Computed values

Compound; System; Method; Remark; Result
clean CoSi2(111) surface with Si–Co–Si trilayer termination; C atom (bonded to O and W, and to Co of the surface) of intact adsorbed W(CO)6, surface concentration Γ = 0.91 nm⁻²; PBEsol ΔSCF on r2SCAN+rVV10 geometries; "its lab check passed, but had no case like this; partly dissociated, with a bond stretched by over 18%; at best metastable, as a reacted form is lower"; BE(C 1s) relative to the Fermi edge with single-line experimental calibration 285.42 eV
dried a-SiO2 with strained, exposed Si atoms and 1.4 free OH groups per nm²; "C atom (bonded to 3 H and N; one of 2 alike) of intact adsorbed 1,3-dimethylimidazol-2-ylidene, surface concentration Γ = 0.69 nm⁻²"; PBEsol ΔSCF on r2SCAN+rVV10 geometries; "its lab check passed, but had no case like this; one small patch, and a learned potential made the glass; the surface is metastable, as it has a lower form"; C 1s XPS peak position on a binding-energy scale zeroed at the adsorbate-free surface's vacuum level and calibrated with one measured line 292.23 eV
clean α-Al2O3(0001) slab; "C atom (in CH3In; bonded to 3 H and In) of reacted InMe3 (split into CH3In (on O) and 2 × CH3 (on Al)), surface concentration Γ = 0.73 nm⁻²"; HSE06 ΔSCF on r2SCAN+rVV10 geometries; "its lab check passed, but had no case like this; other products may be lower"; C 1s XPS peak position on a binding-energy scale zeroed at the adsorbate-free surface's vacuum level and calibrated with one measured line 289.27 eV
gaseous pentaethoxoniobium (Nb(OEt)5); "C atom (bonded to 3 H and C; one of 5 alike), isolated gas-phase molecule"; r2SCAN ΔSCF on r2SCAN+rVV10 geometries; its lab check passed, but lacked some of these elements; "E_B(C 1s) (E_vac = 0, calibrated to one experimental line) 290.31 eV; C 1s core-level shift with respect to C bound to 4 H atoms in gaseous CH4 -0.53 eV; initial-state contribution to the carbon 1s chemical shift from carbon with 4 bonded hydrogen neighbours in CH4 vapour 0.25 eV; C 1s core-level shift minus its initial-state part, relative to C bonded to 4 H in gas-phase CH4 -0.78 eV"
pristine TiN(100); C atom (bonded to H and 2 O) of intact adsorbed HCOOH, surface concentration Γ = 0.86 nm⁻²; PBEsol ΔSCF on r2SCAN+rVV10 geometries; "its lab check passed, but had no case like this; at best metastable, as a reacted form is lower"; BE(C 1s) relative to the Fermi edge with single-line experimental calibration 287.44 eV
bare C54-TiSi2(001); "C atom (in C4F3; bonded to F and 2 C) of reacted hexafluorobutadiene (split into C4F3 (on Si and Ti) and 3 × F (on Ti)), coverage 0.64 per nm²"; PBEsol ΔSCF on r2SCAN+rVV10 geometries; "its lab check passed, but had no case like this; the thin slab distorts; the surface is metastable, as it has a lower form; other products may be lower"; BE(C 1s) relative to the Fermi edge with single-line experimental calibration 286.16 eV
gaseous triisopropoxyborane (B(OiPr)3); "C atom (bonded to 3 H and C; one of 6 alike), isolated molecule"; RPBE ΔSCF on r2SCAN+rVV10 geometries; -; "E_B(C 1s) (E_vac = 0, calibrated to one experimental line) 290.25 eV; C 1s core-level shift with respect to C bound to 4 H atoms in gaseous CH4 -0.59 eV"
gaseous aniline; "C atom (bonded to H and 2 C; C-C 1.39 Å; the higher in binding energy of 2 such; one of 2 alike), isolated gas-phase molecule"; HSE06 ΔSCF on r2SCAN+rVV10 geometries; -; "E_B(C 1s) (E_vac = 0, calibrated to one experimental line) 290.15 eV; C 1s core-level shift with respect to C bound to 4 H atoms in gaseous CH4 -0.69 eV"
adsorbate-free W(110); "C atom (in C5H15N2Si; bonded to 3 H and Si, and to W of the surface) of reacted SiMe2(NMe2)2 (split into C5H15N2Si (on W) and CH3 (on W)), surface concentration Γ = 0.88 nm⁻²"; RPBE ΔSCF on r2SCAN+rVV10 geometries; "its lab check passed, but had no case like this; other products may be lower"; BE(C 1s) relative to the Fermi edge with single-line experimental calibration 284.01 eV
gaseous tetramethyltin (SnMe4); "C atom (bonded to 3 H and Sn; one of 4 alike), isolated molecule"; PBEsol ΔSCF on r2SCAN+rVV10 geometries; -; "E_B(C 1s) (E_vac = 0, calibrated to one experimental line) 289.67 eV; C 1s core-level shift with respect to C bound to 4 H atoms in gaseous CH4 -1.17 eV"
adsorbate-free Ru(0001); "C atom (in C12H10Mo; bonded to H, 2 C and Mo, and to Ru of the surface) of reacted Mo(C6H6)2 (split into C12H10Mo (on Ru) and 2 × H (on Ru)), surface concentration Γ = 0.99 nm⁻²"; PBEsol ΔSCF on r2SCAN+rVV10 geometries; "its lab check passed, but had no case like this; other products may be lower"; BE(C 1s) relative to the Fermi edge with single-line experimental calibration 284.27 eV
p(2×2)-O/Ir(111) (0.25 ML, fcc hollow); "C atom (bonded to O and Co; one of 6 alike) of intact adsorbed dicobalt hexacarbonyl tert-butylacetylene, surface concentration Γ = 0.98 nm⁻²"; r2SCAN ΔSCF on r2SCAN+rVV10 geometries; "its lab check passed, but had no case like this; at best metastable, as a reacted form is lower"; BE(C 1s) relative to the Fermi edge with single-line experimental calibration 286.53 eV
β-Si3N4 (0001) with surface densities of 6.0 nm⁻² for NH2 and 6.0 nm⁻² for NH; "C atom (in C5HF6O2, which has no bond to the surface; bonded to O and 2 C; one of 2 alike) of reacted hexafluoroacetylacetone (enol) (split into C5HF6O2 (with no bond to the surface) and H (on N)), surface concentration Γ = 0.67 nm⁻²"; PBEsol ΔSCF on r2SCAN+rVV10 geometries; "its lab check passed, but had no case like this; other products may be lower; less sure, as electrons probably drifted into a level that the hole pulls down"; C 1s XPS peak position on a binding-energy scale zeroed at the adsorbate-free surface's vacuum level and calibrated with one measured line 290.91 eV
hydroxylated monoclinic HfO2(-111), with 2.3 terminal OH and 2.3 bridging OH per nm²; C atom (bonded to 2 H, C and I) of intact adsorbed EtI, coverage 0.76 per nm²; r2SCAN ΔSCF on r2SCAN+rVV10 geometries; its lab check passed, but had no case like this; C 1s XPS peak position on a binding-energy scale zeroed at the adsorbate-free surface's vacuum level and calibrated with one measured line 290.81 eV
bare amorphous InGaZnO4; "C atom (bonded to 3 H and C; C-C 1.53 Å; 0.3 Å below the adsorbate-free surface's top heavy atom) of intact adsorbed GaEt3, coverage 0.86 per nm²"; r2SCAN ΔSCF on r2SCAN+rVV10 geometries; "its lab check passed, but had no case like this; one small patch, and a learned potential made the glass; partly dissociated, with a bond stretched by over 18%; at best metastable, as a reacted form is lower"; C 1s XPS peak position on a binding-energy scale zeroed at the adsorbate-free surface's vacuum level and calibrated with one measured line 290.29 eV
gaseous triphenylbismuth (BiPh3); "C atom (bonded to H and 2 C; the highest in binding energy of 3 such; one of 3 alike), isolated gas-phase molecule"; RPBE ΔSCF on r2SCAN+rVV10 geometries; its lab check passed, but lacked some of these elements; "E_B(C 1s) (E_vac = 0, calibrated to one experimental line) 289.79 eV; C 1s core-level shift with respect to C bound to 4 H atoms in gaseous CH4 -1.05 eV"
pristine p(2×2)-reconstructed Si(100) with buckled dimers; "C atom (in CH3; bonded to 3 H, and to Si of the surface) of reacted ZnMe2 (split into CH3Zn (on Si) and CH3 (on Si)), surface concentration Γ = 0.85 nm⁻²"; r2SCAN ΔSCF on r2SCAN+rVV10 geometries; "its lab check passed, but had no case like this; other products may be lower"; C 1s XPS peak position on a binding-energy scale zeroed at the adsorbate-free surface's vacuum level and calibrated with one measured line 289.18 eV
gaseous acetonitrile (MeCN); C atom (bonded to 3 H and C), isolated gas-phase molecule; PBEsol ΔSCF on r2SCAN+rVV10 geometries; -; "E_B(C 1s) (E_vac = 0, calibrated to one experimental line) 292.76 eV; C 1s core-level shift with respect to C bound to 4 H atoms in gaseous CH4 1.92 eV"
gaseous isopropoxodimethylgallium (GaMe2(OiPr)); "C atom (bonded to 3 H and Ga; one of 2 alike), isolated gas-phase molecule"; PBEsol ΔSCF on r2SCAN+rVV10 geometries; its lab check passed, but lacked some of these elements; "E_B(C 1s) (E_vac = 0, calibrated to one experimental line) 289.92 eV; C 1s core-level shift with respect to C bound to 4 H atoms in gaseous CH4 -0.92 eV"
adsorbate-free Co(0001); "C atom (in C2H5S; bonded to 3 H and C) of the adsorbed product of the step EtSH → SEt* + H* (EtSH dissociates at a bond to H), surface concentration Γ = 1.19 nm⁻²"; r2SCAN ΔSCF on r2SCAN+rVV10 geometries; "its lab check passed, but had no case like this; the product may have lower forms; the hole is probably overscreened in this small cell"; BE(C 1s) relative to the Fermi edge with single-line experimental calibration 284.93 eV
gaseous 1-dimethylamino-2-propanol (Hdmap); "C atom (bonded to 3 H and N; one of 2 alike), isolated molecule"; PBEsol ΔSCF on r2SCAN+rVV10 geometries; -; "E_B(C 1s) (E_vac = 0, calibrated to one experimental line) 291.44 eV; C 1s core-level shift with respect to C bound to 4 H atoms in gaseous CH4 0.60 eV"
pristine NiAl(110); C atom (bonded to H and 2 C, and to Ni of the surface) of intact adsorbed hexafluoroacetylacetone (enol), surface concentration Γ = 1.08 nm⁻²; PBEsol ΔSCF on r2SCAN+rVV10 geometries; its lab check passed, but had no case like this; BE(C 1s) relative to the Fermi edge with single-line experimental calibration 284.70 eV
gaseous bis(N,N'-diisopropylacetamidinato)magnesium (Mg(iPr-amd)2); "C atom (bonded to 2 N and C; one of 2 alike), isolated gas-phase molecule"; HSE06 ΔSCF on r2SCAN+rVV10 geometries; its lab check passed, but lacked some of these elements; "E_B(C 1s) (E_vac = 0, calibrated to one experimental line) 291.81 eV; C 1s core-level shift with respect to C bound to 4 H atoms in gaseous CH4 0.97 eV"
adsorbate-free Al(111); "C atom (bonded to 2 H, C and Zn; one of 2 alike) of intact adsorbed ZnEt2, surface concentration Γ = 0.91 nm⁻²"; PBEsol ΔSCF on r2SCAN+rVV10 geometries; "its lab check passed, but had no case like this; at best metastable, as a reacted form is lower"; BE(C 1s) relative to the Fermi edge with single-line experimental calibration 283.34 eV
pristine RuAl(110); "C atom (bonded to 3 H and N; one of 2 alike) of intact adsorbed SiMe3(NMe2), surface concentration Γ = 1.00 nm⁻²"; RPBE ΔSCF on r2SCAN+rVV10 geometries; its lab check passed, but had no case like this; BE(C 1s) relative to the Fermi edge with single-line experimental calibration 285.67 eV
adsorbate-free Rh(111); "C atom (in C6H18N3Si; bonded to 3 H and N; C-N 1.47 Å; one of 5 alike) of reacted SiH(NMe2)3 (split into C6H18N3Si (on Rh) and H (on Rh)), surface concentration Γ = 1.01 nm⁻²"; r2SCAN ΔSCF on r2SCAN+rVV10 geometries; "its lab check passed, but had no case like this; other products may be lower"; BE(C 1s) relative to the Fermi edge with single-line experimental calibration 285.52 eV
gaseous tetraethoxygermane (Ge(OEt)4); "C atom (bonded to 3 H and C; one of 4 alike), isolated gas-phase molecule"; r2SCAN ΔSCF on r2SCAN+rVV10 geometries; -; "E_B(C 1s) (E_vac = 0, calibrated to one experimental line) 290.43 eV; C 1s core-level shift with respect to C bound to 4 H atoms in gaseous CH4 -0.41 eV; initial-state contribution to the carbon 1s chemical shift from carbon with 4 bonded hydrogen neighbours in CH4 vapour 0.26 eV; C 1s core-level shift minus its initial-state part, relative to C bonded to 4 H in gas-phase CH4 -0.67 eV"
clean (101) face of TiO2 in the anatase structure; C atom (bonded to H and 2 O) of intact adsorbed HCOOH, surface concentration Γ = 0.86 nm⁻²; PBEsol ΔSCF on r2SCAN+rVV10 geometries; less sure, as electrons probably drifted into a level that the hole pulls down; C 1s XPS peak position on a binding-energy scale zeroed at the adsorbate-free surface's vacuum level and calibrated with one measured line 294.67 eV
bare Cu(100); "C atom (bonded to H, N and C, and to Cu of the surface; one of 2 alike) of intact adsorbed pyridine, coverage 0.99 per nm²"; PBEsol ΔSCF on r2SCAN+rVV10 geometries; its lab check passed, but had no case like this; BE(C 1s) relative to the Fermi edge with single-line experimental calibration 284.95 eV
H-terminated Si0.5Ge0.5(100)-(2×1) (one H per dimer atom); "C atom (in C4F6; bonded to 2 C and F; one of 2 alike) of reacted hexafluorobutadiene (inserted into a surface Ge-Si bond), surface concentration Γ = 0.82 nm⁻²"; HSE06 ΔSCF on r2SCAN+rVV10 geometries; "its lab check passed, but had no case like this; one random arrangement of the alloy; other products may be lower; less sure, as electrons probably drifted into a level that the hole pulls down"; C 1s XPS peak position on a binding-energy scale zeroed at the adsorbate-free surface's vacuum level and calibrated with one measured line 291.97 eV
gaseous tetrakis(tert-butoxo)titanium (Ti(OtBu)4); "C atom (bonded to O and 3 C; one of 4 alike), isolated gas-phase molecule"; RPBE ΔSCF on r2SCAN+rVV10 geometries; -; "E_B(C 1s) (E_vac = 0, calibrated to one experimental line) 291.62 eV; C 1s core-level shift with respect to C bound to 4 H atoms in gaseous CH4 0.78 eV"
adsorbate-free Ta(110); C atom (bonded to 3 H and O) of intact adsorbed MeOH, surface concentration Γ = 0.81 nm⁻²; RPBE ΔSCF on r2SCAN+rVV10 geometries; at best metastable, as a reacted form is lower; BE(C 1s) relative to the Fermi edge with single-line experimental calibration 286.41 eV